Simulation summary

Formula  System  Method  Remark  ¹⁷O quadrupole coupling constant (C_Q) [MHz]  Asymmetry ηQ of the quadrupole coupling tensor
InGaZnO₄ (amorphous, quench rate = 3 K/ps)  O atom (bonded to 2 In and 1 Zn at 1.89 to 2.06 Å) (the higher in coupling of 2 such), quenched structure 3, no defects  r2SCAN meta-GGA  such values missed their lab check; a learned potential made the glass  5.61  0.52